the gas-phase dissociative ionization e⁻ + Ta(NtBu)(OH)2 → Ta(OH)2⁺ + NtBu + 2 e⁻ was studied in B2GP-PLYP-D3(BJ)//ωB97X-D3(BJ) (remark: not checked against measurements; a ground state's spin is unsure), where its Eth (thermochemical, 0 K) equals 12.94 eV.